Calculated properties

BaLiP (space group P63/mmc) was studied in r²SCAN+rVV10, where its largest principal effective mass of holes equals 0.64 m_0, its VB1–VB2 splitting at the VBM equals 0.02 eV, its minimum energy separation to the next conduction band for states near the CBM equals 0.26 eV, its minimum splitting between the top two valence bands near the VBM equals 0.00 eV and its Nv*K* (holes) equals 1.6.